{"compound": "Sr7CaMn4Fe4O24", "space_group": "R3m", "system": "species: O2", "method": "r2SCAN", "mean energy to give off all its O2 [eV per molecule]": 8.18, "mass that it can give off as O2 [%]": 25.9}